Calculated properties

According to HSE06 hybrid DFT, BaMgCd (P-6m2) has an average DOS within approximately ±0.2 eV of the Fermi level of 0.920 states/eV per atom and an average Fermi velocity of 4.348 10⁵ m/s.

According to r2SCAN meta-GGA, TiCrRu5Ir (Amm2) (at 4 GPa) has an average DOS within approximately ±0.2 eV of the Fermi level of 0.968 states/eV per atom.

According to HSE06 hybrid DFT, In4C3 (R-3m) has an average DOS within approximately ±0.2 eV of the Fermi level of 0.013 states/eV per atom.

At the r²SCAN+D3(BJ)-ATM level, PdAg5 (Cmmm) ((100) plane strained biaxially by +0.8%) shows an average DOS within approximately ±0.2 eV of the Fermi level of 0.246 states/eV per atom, a strain energy per atom of 0.654 meV atom⁻¹ and an average of the two in-plane principal stresses (tension taken as positive) of 0.802 GPa.

According to DFT (PBEsol), hexagonal Pd2Ge (P-62m) (+1% biaxial strain in the (0001) plane) has an average DOS within approximately ±0.2 eV of the Fermi level of 0.240 states/eV per atom, a strain energy per atom of 1.134 meV atom⁻¹ and an average of the two in-plane principal stresses (tension taken as positive) of 0.966 GPa.

At the r2SCAN meta-GGA level, Zr2AgCu (P4/mmm) shows an average DOS within approximately ±0.2 eV of the Fermi level of 0.991 states/eV per atom and an average Fermi velocity of 4.274 10⁵ m/s.

At the DFT (PBEsol) level, Ti2V2Ru (R-3m) shows an average DOS within approximately ±0.2 eV of the Fermi level of 1.237 states/eV per atom, a polycrystalline shear modulus in the Voigt-Reuss-Hill approximation of 53.73 GPa, a Young's modulus E in the Hill approximation of 146.6 GPa, an elastic stiffness constant C11 of 250.8 GPa, an elastic stiffness constant C12 of 127.5 GPa and an elastic stiffness constant C13 of 146.9 GPa.

At the r²SCAN+D3(BJ) level, V6PtIn (Pm-3) (remark: doubtful: the average over energy may be far from the value at the Fermi level itself, and can even change the other way) shows an average DOS within approximately ±0.2 eV of the Fermi level of 1.223 states/eV per atom.

According to WC, Nb3CoAl3Ge2 (P-62m) has an average DOS within approximately ±0.2 eV of the Fermi level of 0.428 states/eV per atom.

At the r2SCAN meta-GGA level, C5Ge2Si3 (R3m) shows an average DOS within approximately ±0.2 eV of the Fermi level of 0.211 states/eV per atom.

At the DFT-LDA level, AuBiOTe (P4/nmm) shows an average DOS within approximately ±0.2 eV of the Fermi level of 0.083 states/eV per atom.

According to MS-PBEl, VFeF6 (R-3) (+1% biaxial strain in the (0001) plane) has an average DOS within approximately ±0.2 eV of the Fermi level of 0.619 states/eV per atom, a near-E_F spin polarization of -100 % and a maximum local spin moment of 4.074 μ_B.

According to r2SCAN meta-GGA, BaHgGa2Al (I-4m2) (lattice parameters set to BaZnGa2Al values) has an average DOS within approximately ±0.2 eV of the Fermi level of 0.260 states/eV per atom.

According to optB88-vdW, cubic perovskite SrFeO3 has an average DOS within approximately ±0.2 eV of the Fermi level of 0.241 states/eV per atom, a near-E_F spin polarization of -33.39 % and a maximum local spin moment of 2.780 μ_B. When it is measured, the ordered moment is 2.7 μB (cubic perovskite, for Fe, 77 K, stoichiometric, helical order).

According to LDA (VWN), Ti4ZnInN2 (P-6m2) has an average DOS within approximately ±0.2 eV of the Fermi level of 0.491 states/eV per atom.

According to DFT-LDA, C40 VSi2 (sheared by +0.75% between the [11-20] and [1-100] axes) has an average DOS within approximately ±0.2 eV of the Fermi level of 0.585 states/eV per atom, a strain energy per atom of 0.364 meV atom⁻¹ and a shear stress σ_s of 1.272 GPa.

According to HSE06 hybrid DFT, NbN (Pm-3m) (lattice parameters set to NbO values) has an average DOS within approximately ±0.2 eV of the Fermi level of 0.685 states/eV per atom.

At the DFT-LDA level, gamma-TiAl (P4/mmm) (-3% uniaxial strain along [001], other dimensions held) shows an average DOS within approximately ±0.2 eV of the Fermi level of 0.878 states/eV per atom, an average Fermi velocity of 3.756 10⁵ m/s, a strain energy per atom of 7.214 meV atom⁻¹ and a uniaxial stress (tension positive) of -5.160 GPa.

According to HSE06 hybrid DFT, Sc2HfNbO (P4/mmm) has an average DOS within approximately ±0.2 eV of the Fermi level of 0.615 states/eV per atom.

According to HSE06 hybrid DFT, Zr2MoAg (P4/mmm) has an average DOS within approximately ±0.2 eV of the Fermi level of 0.657 states/eV per atom and an average Fermi velocity of 4.509 10⁵ m/s.

According to DFT-LDA, Zr3S5Te (P3m1) has an average DOS within approximately ±0.2 eV of the Fermi level of 0.213 states/eV per atom.

According to DFT (PBEsol), Nb3In (P4/mmm) has an average DOS within approximately ±0.2 eV of the Fermi level of 0.631 states/eV per atom, a Drude plasma energy ħω_p averaged over directions of 4.007 eV, a bare in-plane plasma frequency ω_p,ab of 4.312 eV, an orientation-averaged ρλ product of 14.64 10⁻¹⁶ Ω m², a bulk resistivity × MFP, basal plane of 13.07 10⁻¹⁶ Ω m² and a ρλ along the c-axis of 19.29 10⁻¹⁶ Ω m².

According to LDA+SOC, ZrSi2-type HfSi2 has an average DOS within approximately ±0.2 eV of the Fermi level of 0.265 states/eV per atom.

At the HSE06 hybrid DFT level, W2VB4 (Immm) shows an average DOS within approximately ±0.2 eV of the Fermi level of 0.293 states/eV per atom, a polycrystalline shear modulus in the Voigt-Reuss-Hill approximation of 232.4 GPa, a Young's modulus E in the Hill approximation of 570.3 GPa, a Poisson's ratio (Hill) of 0.227, a longitudinal wave velocity of the polycrystalline aggregate of 7.427 km s⁻¹ and a speed of sound (shear waves, polycrystal) of 4.414 km s⁻¹.